DFT results

compound, symmetry, case, theory, remark, result, measured
C4H6Se4, P21/c, -, rVV10, without LO-TO splitting, top zone-centre optical mode 3097 1/cm, -
MoNb2O8, No. 12, -, r2SCAN, -, ΔHf -2.60 eV/atom, -
Cd3Hg2Se4Te, No. 44, -, MACE-MPA-0 (machine-learned potential), -, V/N 31.8 A^3/atom, -
Ca2SbH, P4/nmm, -, r2SCAN, -, V/N 22.9 A^3/atom, -
NaLaSrSTe2, No. 63, -, PBEsol, -, calculated Eg^dir 1.475 eV, -
VRb3CO8, No. 8, -, HSE06, -, calculated Eg 4.18 eV, -
IrSb, F-43m, -, HSE06, doubtful: it includes the strain energy of another functional's geometry, relative energy E_rel (reference: P63/mmc structure) 534.6 meV/atom, -
LiTaO3, Pm-3m, -, PET-OMat-S (machine-learned potential), -, longitudinal sound speed in the polycrystalline material 7.278 km/s; transverse wave speed cT in a polycrystalline solid 4.033 km/s; θD from elastic constants 577.6 K, "LiTaO3 (R3c): longitudinal speed of sound = 6.2 km/s (single crystal), Debye temperature = 452 K (diffraction, tantalum-rich crystal, X-ray Debye-Waller factor); LiTaO3 (trigonal, R3c): transverse speed of sound = 3.514 km/s (298 K, Hill average of measured adiabatic single-crystal elastic constants)"
Al2NP, No. 31, -, PET-OMAD-S (machine-learned potential), -, θD from elastic constants 601.4 K, -
GeWSSe3, No. 6, -, rVV10, -, ΔHf -0.29 eV/atom, -
Ti4S5Se2Te, No. 156, -, r2SCAN+D3(BJ), -, average DOS within approximately ±0.4 eV of the Fermi level 0.486 states/eV per atom, -
IrCu5, No. 123, -, MACE-MPA-0 (machine-learned potential), -, V/N 12.5 A^3/atom, -
CoZr2Ge2, No. 12, -, OFR2, -, average DOS within approximately ±0.2 eV of the Fermi level 0.635 states/eV per atom, -
SiN2, No. 205, -2.4% biaxial strain in the (001) plane, GFN1-xTB (tight binding), -, strain energy 22.18 meV/atom; direction-averaged in-plane stress σip (positive for tension) -20.30 GPa, -
Ru5Nb3Ti2, No. 123, at 10 GPa, PBEsol, -, average DOS within approximately ±0.2 eV of the Fermi level 0.876 states/eV per atom, -
SnTi3O, No. 221, -, optB88-vdW, doubtful: it includes the strain energy of another functional's geometry, ΔHf -1.29 eV/atom, -
InGa3Se4Te2, Cm, -, HSE06, -, calculated Eg 1.46 eV, -
Li3Ni12Co, No. 123, -, PBEsol, -, bulk modulus K 167 GPa, -
K4TlInCl6, C2/m, +1% biaxial strain in the (010) plane, HSE06, -, V/N 33.1 A^3/atom, -
Na2UF6, Immm, -, PBEsol, -, arithmetic mean of the Voigt and Reuss shear moduli 22.27 GPa; VRH-averaged elastic modulus E 57.66 GPa; Poisson's ratio (Hill) 0.295; longitudinal sound speed in the polycrystalline material 3.812 km/s; transverse wave speed cT in a polycrystalline solid 2.057 km/s; θD from elastic constants 283.9 K, -
Co6WMoTi8, No. 139, -, MACE-MPA-0 (machine-learned potential), -, ΔHf -0.30 eV/atom, -
SrSnS3, Cmcm, -, HSE06, -, calculated Eg 1.15 eV, -
CaSi2, No. 136, -, HSE06, -, average DOS within approximately ±0.2 eV of the Fermi level 0.177 states/eV per atom, -
PdNi2PtLa4, No. 25, -, OFR2, -, average DOS within approximately ±0.2 eV of the Fermi level 0.824 states/eV per atom, -
Pb2Zr6O, No. 164, -, PET-MAD-S 1.6 (machine-learned potential), -, lowest optical-branch frequency at the BZ center (negative for an imaginary mode) 70.78 1/cm, -
Sr4ZnCdSi4O2S12, P-4, "+3% uniaxial strain along [100], other dimensions held", PBEsol, doubtful, orientationally averaged effective hole mass (harmonic average) 1.330 m_e, -
Au2InSn, Pm, Pm order with 100% unlike pairs, r2SCAN, -, V/N 23.1 A^3/atom, -
Ca4Mg2As2BiSb, Cm, "+1% uniaxial strain along [001], other dimensions held", LDA, -, orientationally averaged effective hole mass (harmonic average) 0.352 m_e, -
NbTaC2, No. 10, P4/mmm order, optB88-vdW, doubtful: it includes the strain energy of another functional's geometry, energy relative to the P2/m ordering 5.337 meV/atom, -
Sr4Sb2S, No. 139, -, HSEsol, -, calculated Eg 1.34 eV, -
MoWN2, No. 187, -, GW (G0W0@PBEsol), -, calculated Eg 0.00 eV, -
VNi6Ge6, P6/mmm, -, PBEsol, -, bulk modulus K 170 GPa, -